Calculated properties

We ran r2SCAN meta-GGA on a Ga atom (bonded to 4 O; 2.51 Å from the defect) at interstitial H (charge +1; as a hydroxyl; nearest metals Zn at 2.4 Å, Ga at 2.5 Å, Ga at 2.8 Å, Ga at 2.8 Å and Ga at 2.9 Å) in non-crystalline Ga-Zn oxide of metal composition Ga:Zn = 2:1 (remark: not checked against measurements; a learned potential made the glass; includes a lasting rearrangement of the glass; without the cell's charged background, about 0.2 eV higher per unit of positive charge; with the core hole its sign may differ) and found that its Ga 1s XPS binding energy shift (initial-state approximation) referenced to the mean of all Ga sites in the defect-free film is 0.26 eV and its Ga 1s binding energy shift without final-state effects, relative to the same atom in the absence of the defect is 0.30 eV.

We ran one-shot HSE06 on r2SCAN+rVV10 orbitals and geometries on an M-phase (P21/c) Hf0.5Zr0.5O2 (-111) film with 6 layers of metal ions and vacuum on both sides (Hf and Zr in alternate planes, bare, doped with 1 N for O and 1 F for O per 44 Å² cell, dopants in the second cation layer) (remark: not checked against measurements) and found that its solution energy of N taking up HF and NH3 and giving off H2O is 1.443 eV per N.

We ran HSE06 on r2SCAN+rVV10 geometries on Sr-doped polar orthorhombic ZrO2 (Pca2₁) with Sr on 6.25% of cation sites and charge-compensating vacancies on 3.12% of O sites ((001) film, in-plane biaxial strain -2%, a single quasi-random Zr30Sr2O62 configuration, best (lowest) unconstrained path found for reversing P in 32 f.u.) and found that its theoretical bandgap energy (at the transition state) is 5.1 eV.

We ran binary-encounter-Bethe (BEB) theory on G0W0 levels//ωB97X-D3(BJ) on gaseous Rh(Me-amd)(C2H4)2 (name: (N,N'-dimethylacetamidinato)bis(ethylene)rhodium) (remark: not checked against measurements) and found that its 8 eV total electron ionisation (EI) cross-section is 0.231 Å², its 10 eV total electron ionisation (EI) cross-section is 1.69 Å², its 12 eV total electron ionisation (EI) cross-section is 3.71 Å², its 15 eV total electron ionisation (EI) cross-section is 7.64 Å², its 20 eV total electron ionisation (EI) cross-section is 15.3 Å² and its 30 eV total electron ionisation (EI) cross-section is 26.1 Å².

When a ferroelectric o-phase (Pca21) ZrO2 (111) layer between two grounded Ru (0001) contacts (6 cation planes thick, hcp Ru strained to fit the film, abrupt single-domain model, polarization counted from cubic fluorite, with 1/2 O removed and 1/2 F added for each outermost cation at its top interface) is calculated with LDA on r2SCAN+rVV10 geometries (remark: not checked against measurements), the up-minus-down polarization difference in n-type SBH, averaged over both electrodes is 0.02 eV and the energy difference between polarization states (up minus down) is -0.16 J m⁻².

We ran RPBE + transition-state theory with a kT/h prefactor on V_O near the orthorhombic HfO2(100)/amorphous SiO2 interface (5.0 Å into the amorphous SiO2 from interface 1, total charge 0, reaction: Si-Si + a free H atom → Si• + H-Si, or a bridge of H) (remark: one path at one site in one model; an end point may not be fully relaxed; may include a change elsewhere in the stack; not checked against measurements) and found that its log10(k_rev/s⁻¹) with zero-point energy correction at 125 °C is -2.3 and its log10(k_rev/s⁻¹) with zero-point energy correction at 400 °C is 4.1.

When interstitial H in amorphous InGaZnO4 of low density (5.53 g/cm³) (168-atom sample no. 6) is calculated with HSE06 (relaxed in HSE06) + transition-state theory with r2SCAN prefactors (remark: a learned potential made the glass; the activation energy is too high, to judge by measurements), the log10 diffusion coefficient (cm²/s) of the defect with charge +1 at T = 100 °C is -19.4, the log10 diffusion coefficient (cm²/s) of the defect with charge +1 at T = 200 °C is -15.9 and the log10 diffusion coefficient (cm²/s) of the defect with charge +1 at T = 400 °C is -12.0.

When the reaction CH3CH2OH* → CH2CH2OH* + H* on Ru(0001) precovered with 2.9 PF3 per nm² (1.02 nm² cell) is calculated with harmonic transition-state theory on optB88-vdW//rev-vdW-DF2 (remark: the same calculation in rev-vdW-DF2 missed its lab check on clean surfaces' barriers; any barrier to entering the layer is left out), the base-10 logarithm of the reaction probability per incident gas molecule at 300 °C, if not blocked by the layer is -0.6.

When nitrogen substituting for oxygen in amorphous gallium zinc oxide with Ga:Zn = 1:1 (O site, d(Ga–O) = 1.85, 1.86, 1.87 Å in the defect-free cell) is calculated with HISS (remark: a learned potential made the glass; not checked against measurements, and a related check on crystals missed; one site in one model), the (+1/−1) charge transition level below the CBM is 1.82 eV and the (+1/−1) charge transition level above the VBM is 2.25 eV.

When the Cu_Mo-N_i pair in molybdenum (Mo) in #229 (separated by 3.52 Å, 2 host atoms adjacent to both, 6 Mo around N, 108-site supercell) is calculated with r2SCAN meta-GGA (remark: not checked against measurements; the interaction reaches far, so further shells and periodic images may matter), the pair binding energy (positive when binding is favorable) is 0.232 eV.

We ran harmonic transition-state theory on r2SCAN+rVV10//rev-vdW-DF2 on the reaction Rh(cod)(Cp)* → Rh(cod)* + (Cp)* on Rh(111) precovered with 1.3 (Cp) per nm² (1.57 nm² cell, cod: 1,5-cyclooctadiene) (remark: the same calculation in rev-vdW-DF2 missed its lab check on clean surfaces' barriers; the path may rise further; any barrier to entering the layer is left out; only an estimate, as no saddle converged; the slab's lower magnetic state isn't used; may be too fast, as any rise to the separated fragments isn't counted) and found that its base-10 logarithm of the reaction probability per incident gas molecule at 300 °C, if not blocked by the layer is 0.0.

When a Zn atom (bonded to 4 O; 3.36 Å from the defect) at an O vacancy (charge 0; the missing O was bonded to 4 Zn; nearest metals Zn at 1.5 Å, Zn at 1.5 Å, Zn at 1.9 Å, Zn at 2.4 Å and Zn at 3.4 Å) in non-crystalline Ga-Zn oxide of metal composition Ga:Zn = 1:5 is calculated with LAK on r2SCAN geometries (remark: such values missed their lab check; a learned potential made the glass), the ⁶⁷Zn NMR quadrupolar coupling parameter C_Q is -16.0 MHz.

When bulk GaSb (F-43m) in which C substitutes for 6.25% of the Sb (N_C = 1.1×10²¹ cm⁻³) (neutral dopants in a periodic supercell, lattice constants fixed at the undoped r2SCAN+rVV10 values, without SOC) is calculated with LAK on r2SCAN geometries (remark: the same calculation in HSE06 missed its lab check), the rigid-band blue shift of the absorption edge of the undoped host at the same hole density is 0.706 eV, the rigid-band m*_opt of the dopant-free host at matched hole concentration is 0.354 mₑ and the rigid-band unscreened plasma energy of the pristine host at equal hole density is 2.07 eV.

We ran r2SCAN+rVV10 on tetragonal (P42/nmc) HfO2 with Lu on 6.25% of the cation sites and compensating vacancies on 1.56% of the O sites (clamped to the polar phase's (111) plane at +2% biaxial strain, in its own lowest orientation, one quasi-random Hf30Lu2O63 cell) (remark: not checked against measurements; the tetragonal cell is distorted, and is tetragonal only on average) and found that its shortest cell edge in the pseudocubic setting is 5.085 Å, its intermediate-length cell edge in the pseudocubic setting is 5.099 Å and its length of the longest pseudocubic cell edge is 5.198 Å.

When a surface O atom (bonded to Ir, and to C of the adsorbate; 0.9 Å above the adsorbate-free surface's top heavy atom) beside intact adsorbed CF3 on Ir(111)-(2×2) with 0.25 ML of O in fcc sites (coverage 0.98 × 10¹⁴ cm⁻²) is calculated with r2SCAN+rVV10 (remark: a bond of the surface opens), the interatomic distance between bonded O and Ir atoms is 2.08 Å and the O–C(ads) bond length is 1.27 Å.

When a C atom (in CO2; bonded to 2 O, and to Si of the surface) of reacted CO2 (inserted into a surface Si-Si bond) on silicon (100) surface (2×1) whose dimers each carry one hydrogen atom and one NH2 group, with all the groups on the same side of the row (coverage 0.85 × 10¹⁴ cm⁻²) is calculated with HSE06 ΔSCF on r2SCAN+rVV10 geometries (remark: not checked against measurements; other products may be lower; less sure, as electrons probably drifted into a level that the hole pulls down), the C 1s BE shift from C with 2 bonded O neighbors in CO2 vapor is -6.06 eV.

When cubic ZnS (F-43m) with In on 1.56% of the Zn sites (4.0×10²⁰ cm⁻³) (periodic array of neutral dopants, at the undoped r2SCAN lattice, no spin-orbit coupling) is calculated with LAK on r2SCAN geometries (remark: not checked against measurements), the mean energy of the minority-spin In s level in the conduction band (above the valence band edge) is 3.51 eV, the bottom of the minority-spin In s level in the conduction band (above the valence band edge) is 3.41 eV, the top of the minority-spin In s level in the conduction band (above the valence band edge) is 3.58 eV, the filling of the minority-spin In s level in the conduction band is 0.0 % and the share on In of the minority-spin In s level in the conduction band is 40 %.

We ran RPBE on WC in P-6m2 (WC-type structure, in uniaxial strain normal to (11-20), lateral lattice held) and found that its tensile stress (true) at 1.2% extension is 7.78 GPa, its tensile stress (true) at 3% extension is 18.3 GPa, its tensile stress (true) at 6% extension is 32.9 GPa, its tensile stress (true) at 9% extension is 44.5 GPa, its tensile stress (true) at 12% extension is 53.6 GPa and its tensile stress (true) at 15% extension is 60.3 GPa.

When an O atom (neighbours Ga at 1.86 Å (which has 4 O), Ga at 1.86 Å (5 O), In at 2.25 Å (6 O)) in a-InGaZnO (In:Ga:Zn = 1:2:1) (melt-quench model no. 7, without defects) is calculated with r2SCAN ΔSCF (remark: not checked against measurements; a learned potential made the glass), the O 1s core-level binding energy shift relative to the O average in the defect-free film is -0.20 eV.

When wurtzite-phase CdSe (P6_3mc) with an I concentration of 2.4×10²⁰ cm⁻³ (1.39% of the Se sites) (neutral dopants in a periodic supercell, lattice constants fixed at the undoped r2SCAN+rVV10 values, without SOC) is calculated with LAK on r2SCAN geometries (remark: the same calculation in HSE06 missed its lab check), the Fermi energy referenced to the VBM is 2.210 eV, the increase in the optical gap ΔEg,opt is 0.831 eV, the electron effective mass from the plasma frequency is 0.270 mₑ and the Drude plasma frequency is 1.12 eV.

When the reaction Li(N2H4)* + F* → Li vacancy + LiF(N2H4)(g) at a top Li atom (originally bonded to 5 F) on (100) LiF surface (in-plane supercell area: 1.18 nm2) is calculated with RPBE//r2SCAN+rVV10 (remark: not checked against measurements), the energy change on desorption of the etch product is 2.42 eV.

We ran r2SCAN meta-GGA on an O atom (bonded to 1 In, 2 Ga and 1 Zn; 3.58 Å from the defect) at interstitial H (charge +1; as a hydroxyl; nearest metals Zn at 2.3 Å, Ga at 2.3 Å, Zn at 2.8 Å, Ga at 2.9 Å and Ga at 3.0 Å) in amorphous In-Ga-Zn oxide (In:Ga:Zn = 1:3:2) (remark: such values missed their lab check; a learned potential made the glass; includes a lasting rearrangement of the glass) and found that its ¹⁷O quadrupole coupling C_Q (eQV_zz/h) is -1.50 MHz and its asymmetry ηQ of the quadrupole coupling tensor is 0.38.

When the (0001) surface of wurtzite (P63mc) ZnO (with water at a chemical potential of -1.0 eV from a free molecule's energy at 0 K, lowest termination found, mean of both sides, with OH⁻ added on the polarization's positive face and H⁺ added on its negative one) is calculated with r2SCAN+rVV10 (remark: not checked against measurements), the surface water coverage is 2.8 H2O per nm².

When the Ga_Si substitutional defect near the Si3N4/Al0.25Ga0.75N interface, polar-face model (a-Si3N4, 4.0 Å from interface 1 on metal-polar Al0.25Ga0.75N(0001), site with 4 N neighbours) is calculated with HSE06 hybrid DFT (remark: one site in one model; the glass itself may hold the carrier; its rebonding leaves an atom further out short of a bond; involves a charge at which the stack's own anions bond to each other; this method missed its lab check; includes rebonding), the total mass-weighted displacement, +1/-1 is 10.9 amu^½ Å.